DFT results

With PBE, we obtain for chalcopyrite GaAgS$_2$ [I-42d] a formation energy of -0.5 eV per atom. When it is measured, the formation enthalpy is -302.8 kJ/mol (298 K, EMF). With PET-MAD-S 1.6 (machine-learned potential), we obtain for RbSn3 [P63/mmc] a formation energy of -0.2 eV per atom. Calculations on Zn$_5$S$_2$Te$_3$ [R3m] with PET-OMat-S+D3(BJ) (machine-learned potential) yield a formation energy of -0.5 eV per atom. With PET-OMat-S (machine-learned potential), we obtain for tetragonal TlS [I4/mcm] a formation energy of -0.2 eV per atom. Measurements on it find a formation enthalpy of -52.72 kJ/mol, or -0.2732 eV/atom (298 K). With TPSS, we obtain for GaInSbAs [Pm] (remark: doubtful: it includes the strain energy of another functional's geometry) a formation energy of -0.1 eV per atom. Calculations on AlGa$_4$PAs$_4$ [I-4m2] with PBEsol yield a formation energy of -0.3 eV per atom. With r2SCAN, we obtain for In2GaSe3 [P1] (remark: doubtful: it includes the strain energy of another functional's geometry) a formation energy of -0.7 eV per atom. With PBE+D3(BJ), we obtain for GeCr$_2$SiTe$_6$ [R3] a formation energy of -0.2 eV per atom. With r2SCAN, we obtain for cubic double perovskite TaAlSr$_2$O$_6$ (remark: doubtful: it includes the strain energy of another functional's geometry) a formation energy of -3.3 eV per atom. Calculations on Pb5S4Se [Immm] with AM05 (remark: doubtful: it includes the strain energy of another functional's geometry) yield a formation energy of -0.6 eV per atom. Calculations on a 2D form of 3R-GaSe (number of layers: 1) with PBE+D3(BJ) yield a formation energy of -0.5 eV per atom. With LDA, we obtain for Sn$_2$Si$_3$C$_4$Ge [R3m] (remark: doubtful: it includes the strain energy of another functional's geometry) a formation energy of 0.5 eV per atom. Calculations on hafnium titanium silicide (HfTi$_3$Si$_8$) [Amm2] with PBE yield a formation energy of -0.6 eV per atom. With rev-vdW-DF2, we obtain for a 2D form of GeSb$_2$SeTe$_3$ [R3m] (number of layers: 1) a formation energy of -0.1 eV per atom. Calculations on intermetallic W$_4$Ag [I4/mmm] with MACE-MPA-0 (machine-learned potential) yield a formation energy of 0.4 eV per atom. With AM05, we obtain for lanthanum bismuth aluminum oxide (La$_2$BiAlO$_6$) [R-3] a formation energy of -2.7 eV per atom.